Computed values

Q: What does r2SCAN+rVV10 give for Tl₂SnIBrCl₂ (I4mm, tetragonal)?
A: The rigid-layer exfoliation energy is 166.5 meV Å⁻², the bulk layer spacing d is 8.53 angstrom and the distance of closest approach between atoms of different layers is 3.41 angstrom.

Task: estimate the r2SCAN+rVV10 result for Na₂Zn₃(SeO₃)₄·2H₂O (C2/c, monoclinic).
Answer: rigid-layer exfoliation energy 41.0 meV Å⁻², bulk layer spacing d 7.10 angstrom and distance of closest approach between atoms of different layers 1.73 angstrom